{"formula": "amorphous Ta2O5 with 4.7 OH per nm²", "case": "Si atom (in ClH2Si; bonded to 2 H and Cl, and to O of the surface) of reacted SiH2Cl2 (split into ClH2Si (on O) and Cl (on Ta)), coverage 0.79 per nm²", "xc": "HSE06 ΔSCF on r2SCAN+rVV10 geometries", "remark": "its lab check passed, but had no case like this; one small patch, and a learned potential made the glass; the surface is metastable, as it has a lower form; other products may be lower", "Si 2p3/2 binding energy (referenced to the vacuum level of the adsorbate-free surface, calibrated to one measured line) [eV]": 106.79}
{"formula": "bare Ta(110)", "case": "Si atom (in C6H14NSi; bonded to N, and to 4 Ta of the surface) of reacted SiH3(NiPr2) (split into C6H14NSi (on Ta) and 3 × H (on Ta)), coverage 0.81 per nm²", "xc": "PBEsol ΔSCF on r2SCAN+rVV10 geometries", "remark": "its lab check passed, but had no case like this; other products may be lower", "BE(Si 2p3/2) relative to the Fermi edge with single-line experimental calibration [eV]": 98.75}
{"formula": "α-cristobalite SiO2(101) with 4.9 single silanols per nm²", "case": "Si atom (in C5H14OSbSiTe; bonded to 3 C and Te) of the adsorbed product of the step O-Sb(OEt)2* + Te(SiMe3)2 → O-Sb(OEt)(Te(SiMe3))* + SiMe3(OEt) (earlier: Sb(OEt)3 binds at O-H and loses OEt as EtOH), coverage 0.61 per nm²", "xc": "PBEsol ΔSCF on r2SCAN+rVV10 geometries", "remark": "its lab check passed, but had no case like this; the product may have lower forms; less sure, as electrons probably drifted into a level that the hole pulls down", "Si 2p3/2 binding energy (referenced to the vacuum level of the adsorbate-free surface, calibrated to one measured line) [eV]": 106.00, "Si 2p3/2 CLS relative to the substrate component [eV]": -2.41}
{"formula": "clean monoclinic HfO2(001) slab", "case": "Si atom (in Cl4Si2; bonded to 2 Cl and Si, and to O of the surface; one of 2 alike) of reacted Si2Cl6 (split into Cl4Si2 (on O) and 2 × Cl (on Hf)), adsorbate coverage of 0.95 per nm²", "xc": "HSE06 ΔSCF on r2SCAN+rVV10 geometries", "remark": "its lab check passed, but had no case like this; the surface is metastable, as it has a lower form; other products may be lower", "Si 2p3/2 binding energy (referenced to the vacuum level of the adsorbate-free surface, calibrated to one measured line) [eV]": 107.21}
{"formula": "Cl/Si0.5Ge0.5(100)-(2×1) with two Cl per dimer, one on each atom", "case": "surface Si atom (bonded to 3 Ge, and to O of the adsorbate; 3.3 Å below the adsorbate-free surface's top heavy atom) beside reacted RuO4 (split into O2Ru (on Ge and Si), O (on Ge and Si) and O (on Si)), adsorbate coverage of 0.82 per nm²", "xc": "PBEsol ΔSCF on r2SCAN+rVV10 geometries", "remark": "its lab check passed, but had no case like this; one random arrangement of the alloy; other products may be lower", "Si 2p3/2 binding energy (referenced to the vacuum level of the adsorbate-free surface, calibrated to one measured line) [eV]": 106.26, "Si 2p3/2 CLS relative to the substrate component [eV]": 0.90}
{"formula": "fluorinated wurtzite ZnO(10-10), with 11.9 F per nm²", "case": "Si atom (in C3H9Si; bonded to 3 C, and to F of the surface) of reacted SiMe3Cl (split into C3H9Si (on F) and Cl (on Zn)), coverage 0.75 per nm²", "xc": "r2SCAN ΔSCF on r2SCAN+rVV10 geometries", "remark": "its lab check passed, but had no case like this; the surface is metastable, as it has a lower form; other products may be lower", "Si 2p3/2 binding energy (referenced to the vacuum level of the adsorbate-free surface, calibrated to one measured line) [eV]": 107.22}
{"formula": "clean monoclinic ZrO2(-111) slab", "case": "Si atom (bonded to H and 3 N, and to O of the surface) of intact adsorbed SiH(NMe2)3, adsorbate coverage of 0.75 per nm²", "xc": "r2SCAN ΔSCF on r2SCAN+rVV10 geometries", "remark": "its lab check passed, but had no case like this", "Si 2p3/2 binding energy (referenced to the vacuum level of the adsorbate-free surface, calibrated to one measured line) [eV]": 105.94}
{"formula": "hydroxyl-covered (0001) face of alpha-Al2O3 bearing 15.3 bridged OH groups per square nanometre", "case": "Si atom (in SiH; bonded to H, and to 3 O of the surface) of the adsorbed product of the step O-H* + (O)2SiHCl* → (O)3SiH* + HCl (earlier: SiHCl3 binds at O-H and loses Cl as HCl, then the grafted group loses Cl as HCl to another O-H), adsorbate coverage of 0.73 per nm²", "xc": "HSE06 ΔSCF on r2SCAN+rVV10 geometries", "remark": "its lab check passed, but had no case like this; the product may have lower forms", "Si 2p3/2 binding energy (referenced to the vacuum level of the adsorbate-free surface, calibrated to one measured line) [eV]": 105.75}
{"formula": "clean Si-Co-Si trilayer-terminated CoSi2(111)", "case": "surface Si atom (bonded to 3 Co and 3 Si, and to Cl of the adsorbate; level with the adsorbate-free surface's top heavy atom; one of 3 alike) beside reacted WCl6 (split into Cl5W (on Co and Si) and Cl (on Si)), adsorbate coverage of 0.91 per nm²", "xc": "RPBE ΔSCF on r2SCAN+rVV10 geometries", "remark": "its lab check passed, but had no case like this; other products may be lower", "BE(Si 2p3/2) relative to the Fermi edge with single-line experimental calibration [eV]": 99.77, "Si 2p3/2 CLS relative to the substrate component [eV]": 0.28}
{"formula": "Co(0001) (clean surface)", "case": "Si atom (bonded to H and 3 N) of intact adsorbed SiH(NMe2)3, adsorbate coverage of 1.19 per nm²", "xc": "PBEsol ΔSCF on r2SCAN+rVV10 geometries", "remark": "its lab check passed, but had no case like this; at best metastable, as a reacted form is lower", "BE(Si 2p3/2) relative to the Fermi edge with single-line experimental calibration [eV]": 101.07}
{"formula": "(2×2)-O/Ru(0001) (0.25 ML, hcp hollow)", "case": "Si atom (bonded to 3 H and N, and to Ru of the surface) of intact adsorbed SiH3(NEt2), adsorbate coverage of 0.99 per nm²", "xc": "r2SCAN ΔSCF on r2SCAN+rVV10 geometries", "remark": "its lab check passed, but had no case like this; at best metastable, as a reacted form is lower", "BE(Si 2p3/2) relative to the Fermi edge with single-line experimental calibration [eV]": 100.50}
{"formula": "TiSi2(001) (Strukturbericht C54, clean surface)", "case": "Si atom (bonded to 2 Cl, and to 2 Si and 2 Ti of the surface) of intact adsorbed SiCl2, adsorbate coverage of 0.64 per nm²", "xc": "PBEsol ΔSCF on r2SCAN+rVV10 geometries", "remark": "its lab check passed, but had no case like this; the thin slab distorts; the surface is metastable, as it has a lower form; at best metastable, as a reacted form is lower", "BE(Si 2p3/2) relative to the Fermi edge with single-line experimental calibration [eV]": 100.53, "Si 2p3/2 CLS relative to the substrate component [eV]": 1.37}
{"formula": "bare Si(100), with buckled dimers (p(2×2))", "case": "surface Si atom (bonded to 3 Si, and to Ti of the adsorbate; 0.2 Å below the adsorbate-free surface's top heavy atom) beside the adsorbed product of the step Ti(NMe2)4 → Ti(NMe2)3* + NMe2*, coverage 0.85 per nm²", "xc": "HSE06 ΔSCF on r2SCAN+rVV10 geometries", "remark": "its lab check passed, but had no case like this; the product may have lower forms", "Si 2p3/2 binding energy (referenced to the vacuum level of the adsorbate-free surface, calibrated to one measured line) [eV]": 103.93, "Si 2p3/2 CLS relative to the substrate component [eV]": -0.37}
{"formula": "bare rutile TiO2(110)", "case": "Si atom (in SiH3; bonded to 3 H, and to O of the surface) of the adsorbed product of the step SiH3(NiPr2) → SiH3* + NiPr2*, coverage 0.87 per nm²", "xc": "HSE06 ΔSCF on r2SCAN+rVV10 geometries", "remark": "its lab check passed, but had no case like this; the product may have lower forms", "Si 2p3/2 binding energy (referenced to the vacuum level of the adsorbate-free surface, calibrated to one measured line) [eV]": 107.22}
{"formula": "(OH + H)/AlN(10-10) (one Al-OH bond per top Al, one N-H bond per top N)", "case": "Si atom (bonded to 2 H and 2 Cl, and to O of the surface) of intact adsorbed SiH2Cl2, adsorbate coverage of 1.08 per nm²", "xc": "HSE06 ΔSCF on r2SCAN+rVV10 geometries", "remark": "its lab check passed, but had no case like this; the surface is metastable, as it has a lower form", "Si 2p3/2 binding energy (referenced to the vacuum level of the adsorbate-free surface, calibrated to one measured line) [eV]": 106.96}
{"formula": "bare NiSi(010), in the setting Pnma, whose b is the shortest axis", "case": "surface Si atom (bonded to 4 Ni and Si, and to Al of the adsorbate; 0.1 Å above the adsorbate-free surface's top heavy atom) beside intact adsorbed AlHMe2, coverage 0.89 per nm²", "xc": "PBEsol ΔSCF on r2SCAN+rVV10 geometries", "remark": "its lab check passed, but had no case like this; the thin slab distorts; the surface is metastable, as it has a lower form; partly dissociated, with a bond stretched by over 18%; at best metastable, as a reacted form is lower", "BE(Si 2p3/2) relative to the Fermi edge with single-line experimental calibration [eV]": 99.00, "Si 2p3/2 CLS relative to the substrate component [eV]": -0.77}
{"formula": "Cu(100) (clean surface)", "case": "Si atom (in C6H16NSi; bonded to 2 H and N, and to 4 Cu of the surface) of reacted SiH3(NiPr2) (split into C6H16NSi (on Cu) and H (on Cu)), adsorbate coverage of 0.99 per nm²", "xc": "r2SCAN ΔSCF on r2SCAN+rVV10 geometries", "remark": "its lab check passed, but had no case like this; other products may be lower", "BE(Si 2p3/2) relative to the Fermi edge with single-line experimental calibration [eV]": 100.14}
{"formula": "bare β-Si3N4(10-10)", "case": "surface Si atom (bonded to H and 3 N; 0.5 Å above the adsorbate-free surface's top heavy atom) beside reacted SiH4 (split into SiH3 (on N) and H (on Si)), coverage 0.76 per nm²", "xc": "r2SCAN ΔSCF on r2SCAN+rVV10 geometries", "remark": "its lab check passed, but had no case like this; other products may be lower", "Si 2p3/2 binding energy (referenced to the vacuum level of the adsorbate-free surface, calibrated to one measured line) [eV]": 107.35, "Si 2p3/2 CLS relative to the substrate component [eV]": -0.04, "Si 2p3/2 initial-state shift vs. the substrate line [eV]": -0.29, "final-state (screening) contribution to the Si 2p3/2 binding energy shift from the substrate line [eV]": 0.25}
{"formula": "distorted cubic TaN(100) without adsorbates", "case": "Si atom (bonded to H and 3 Cl, and to Ta of the surface) of intact adsorbed SiHCl3, adsorbate coverage of 0.65 per nm²", "xc": "PBEsol ΔSCF on r2SCAN+rVV10 geometries", "remark": "its lab check passed, but had no case like this; the thin slab distorts; the surface is metastable, as it has a lower form; partly dissociated, with a bond stretched by over 18%; the slab is probably too thin, so it may be 0.4 eV off; at best metastable, as a reacted form is lower", "BE(Si 2p3/2) relative to the Fermi edge with single-line experimental calibration [eV]": 101.25}
{"formula": "W(110) (clean surface)", "case": "Si atom (in ClSi; bonded to Cl, and to 4 W of the surface) of reacted SiCl2 (split into ClSi (on W) and Cl (on W)), adsorbate coverage of 0.88 per nm²", "xc": "r2SCAN ΔSCF on r2SCAN+rVV10 geometries", "remark": "its lab check passed, but had no case like this; other products may be lower", "BE(Si 2p3/2) relative to the Fermi edge with single-line experimental calibration [eV]": 99.27}
{"formula": "adsorbate-free β-Ga2O3(010)", "case": "Si atom (in H5Si2; bonded to 3 H and Si) of reacted Si2H6 (split into H5Si2 (on O) and H (on Ga)), adsorbate coverage of 0.73 per nm²", "xc": "r2SCAN ΔSCF on r2SCAN+rVV10 geometries", "remark": "its lab check passed, but had no case like this; the surface is metastable, as it has a lower form; other products may be lower", "Si 2p3/2 binding energy (referenced to the vacuum level of the adsorbate-free surface, calibrated to one measured line) [eV]": 106.83}
{"formula": "bare MgO(100)", "case": "Si atom (in Cl3Si; bonded to 3 Cl, and to Mg of the surface) of the adsorbed product of the step Si2Cl6 → SiCl3* + SiCl3* (SiCl3 = trichlorosilyl), coverage 0.71 per nm²", "xc": "r2SCAN ΔSCF on r2SCAN+rVV10 geometries", "remark": "its lab check passed, but had no case like this; the product may have lower forms", "Si 2p3/2 binding energy (referenced to the vacuum level of the adsorbate-free surface, calibrated to one measured line) [eV]": 105.69}